At the r²SCAN level, ordered ZnSe0.5S0.5 [No. 115] shows a net magnetic moment of 0.00 μB/atom. According to HSE06, GdCuMg7Hg23Te32 [Cm] has a theoretical band gap of 0.84 eV. At the HSE06 level, Cd2TaF6 [P-1] shows a theoretical least direct gap of 0.77 eV. At the r2SCAN+U level, MoK3O5 [No. 156] shows a formation energy of -1.98 eV/atom. According to r²SCAN, interstitial He in Hf2Ta4Rh7Sb7 [P1] (remark: in a cell of 20 atoms) has a binding energy of one added He atom of -0.60 eV and a volume that one added He atom takes up of 2.2 Å³. According to r²SCAN, PbTaZr2LuC3 [No. 186] has a mean surface energy of the equilibrium shape of 1.68 J/m², a share of the equilibrium shape on its main form of face of 35 %, a flatness of the equilibrium shape of 1.2, an elongation of the equilibrium shape of 1, a sphericity of the equilibrium shape of 0.88 and a formation energy of a 5 nm particle of -0.603 eV per atom. At the PBEsol level, a (10-11)-oriented surface of 413 MAX phase Ti4AlN3 shows a surface energy of 2.23 J/m2. According to r2SCAN, with faces that a learned potential relaxed and DFT didn't, RuBaO4 [No. 14] has a formation energy of a 5 nm particle, from slabs that a learned potential relaxed and DFT didn't of -1.751 eV per atom. According to r²SCAN, InSc8Se6S6 [No. 164] has a bulk modulus of 25 GPa. Experiment gives Nb2CuO6 (phase not stated) a density of 5.6 g/cm³. At the r2SCAN+U level, Nb2CuO6 [No. 23] shows a density of 5.36 g/cm³ and an energy above competing phases of 26 meV/atom. According to r2SCAN+rVV10, Y2ThO4ClF [P-3m1] has a density of 6.19 g/cm³, an energy above competing phases of 64 meV/atom and a cohesive energy of 7.13 eV/atom. At the learned potential, on a structure that it relaxed and DFT didn't level, a (001)-oriented surface of WVAs4 [No. 12] (slab: large) shows an adsorption energy of H by a learned potential, on a structure that it relaxed and DFT didn't of 0.02 eV, an adsorption energy of CO by a learned potential, on a structure that it relaxed and DFT didn't of -0.79 eV and an adsorption energy of H less that of CO by a learned potential, on a structure that it relaxed and DFT didn't of 0.81 eV.